DFT results

## La2Y2PtCu3 (space group Pmm2), Pmm2 order with 50% unlike pairs
DFT-r2SCAN results
a: 3.954 angstrom
b-axis lattice constant: 4.500 angstrom
unit cell dimension c: 10.55 angstrom
crystallographic density D_x: 7.445 g/cm^3
mean NN distance: 2.844 angstrom

## MgMnPd6 (space group No. 107)
DFT-r2SCAN results
magnetization M: 0.66 μB/atom

## Co3Pt2Cu2 (space group No. 12)
MACE-MPA-0 (machine-learned potential) results
polycrystalline shear modulus in the Voigt-Reuss-Hill approximation: 63.29 GPa
Hill Young's modulus E_H: 170.0 GPa
Voigt-Reuss-Hill Poisson ratio ν_VRH: 0.343
polycrystalline longitudinal elastic wave velocity v_l: 4.543 km/s
polycrystalline transverse sound velocity: 2.221 km/s
Debye temperature from elastic constants: 317.2 K

## HgMoO4 (space group C2/c)
vdW-DF results
electron band mass: 0.82 m0

## TaFe4Zn (space group No. 216)
DFT-HSE06 results
remark: doubtful
compression modulus: 126 GPa

## AgCu2Cl4 (space group No. 111)
GFN1-xTB (tight binding) results
calculated electronic band gap: 0.00 eV

## Ti6VCrMn8 (space group No. 139)
HSE12 results
calculated electronic band gap: 0.00 eV

## Ti3Ga3Al2 (space group No. 47)
DFT-r2SCAN results
E_form: -0.48 eV atom⁻¹

## MgCdZn2S4 (space group I-42m)
DFT-r2SCAN results
E_form: -1.09 eV atom⁻¹

## strontium pyroniobate (Sr2Nb2O7) (space group No. 12)
DFT-PBEsol results
Debye temperature from elastic constants: 309.7 K

## BaNiCl6 (space group R-3m), at 2 GPa
M06-SX results
absorption edge at α = 10 μm⁻¹: 2.037 eV
optical reflectance for 589 nm light: 34.46 %
refractive index at 589 nm: 3.679
optical extinction coefficient at a wavelength of 589 nm: 0.748
refractive index at 193 nm: 1.274
optical extinction coefficient at a wavelength of 193 nm: 0.325

## silver aluminum selenide (AgAlSe2) (space group No. 140)
DFT-HSE06 results
remark: doubtful: it includes the strain energy of another functional's geometry
E_form: -0.60 eV atom⁻¹

## CsGaSe2 (space group C2/c)
DFT-PBEsol results
polycrystalline transverse sound velocity: 1.246 km/s
Debye temperature from elastic constants: 128.5 K

## NpSn3 (space group P4/mmm)
DFT-r2SCAN results
D(E) averaged from about 0.4 eV below to about 0.4 eV above E_F: 0.665 states/eV per atom
maximum local spin moment: 3.839 Bohr magnetons
measured: NpSn3 (Pm-3m): ordered moment 0.28 μB (for Np)

## tantalum phosphide (TaP) (space group No. 225)
AM05+SOC results
D(E) averaged from about 0.2 eV below to about 0.2 eV above E_F: 0.669 states/eV per atom
mean Fermi speed: 7.091 10⁵ m/s

## FePtAl2 (space group No. 123)
DFT-HSE06 results
minimum optical phonon frequency ω_min at the Γ point (imaginary modes negative): 141.4 cm-1